Computed values

F atom elimination from InF2I upon gas-phase electron capture to leave the InFI⁻ anion by CCSD(T)//ωB97X-D3(BJ) (remark: not checked against measurements) => thermochemical threshold at 0 K 1.20 eV
amorphous Al2O3 with 7.2 OH/nm², reaction O-[C3H9Si]* + AlMe2(OiPr) → O-AlMe(OiPr)* + [C3H9Si]Me (AlMe2(OiPr) = isopropoxodimethylaluminium) at a full inhibitor layer of (dimethylamino)trimethylsilane (bound by SiMe3(NMe2) + H* → SiC3H9* + C2H7N; 2.7 per nm²), less one molecule per cell,, simulation cell cross-section 1.11 nm² by rev-vdW-DF2//r²SCAN+rVV10 (remark: not checked against measurements; a higher saddle may lie on the way; one patch of a glass that a learned potential made; the slab has a lower form) => E_TS relative to the separated reactants -0.18 eV, activation barrier from the adsorbed state 1.96 eV